{"compound": "rhombohedral Tl2CaTe2", "space_group": "R-3m", "method": "r²SCAN+rVV10", "cell volume per atom [Å^3/atom]": 34.1}
{"compound": "rhombohedral La4ScGaAl2O12", "space_group": "R-3", "method": "DFT (r2SCAN)", "cell volume per atom [Å^3/atom]": 11.7}